r²SCAN gives ordered In0.6Ga0.4P0.4Sb0.6 in No. 160 (uniaxial ε_[0001] = +1%, ε⊥ = 0) (remark: without LO-TO splitting) a maximum zone-center phonon frequency (no LO-TO splitting) of 314 cm-1. PET-OMat-S (machine-learned potential) gives NiPtCo4 in No. 191 a formation energy of 0.01 eV/atom. r²SCAN gives InKMg2S4 in No. 121 (cell parameters taken from Mg2AgInS4) an εs of 6.0. GGA-PBEsol gives IrPtGe in F-43m a mean density of states in a window of roughly ±0.2 eV centred on EF of 0.312 states/eV per atom, a Fermi-surface average of vF of 9.899 10⁵ m/s, a modulus of rigidity (Hill average) of 78.16 GPa, a Young's modulus (Voigt–Reuss–Hill average) of 211.1 GPa, a C11 of 382.0 GPa and a C12 of 161.1 GPa.